DFT results

A P atom (bonded to 3 Cl, and to Ru of the surface) of intact adsorbed PCl3 on Ru(0001) slab with H adatoms in threefold fcc sites at full monolayer coverage (coverage 0.99 per nm²) was studied in RPBE ΔSCF on r²SCAN+rVV10 geometries (remark: not checked against measurements), where its XPS chemical shift of P 2p3/2 vs. P bonded to 3 Cl in PCl3(g) (adsorbate-free surface work function added) equals -2.55 eV.